According to LDA, PbS2Zn [Pmn21] has a heat of formation of -0.66 eV/atom.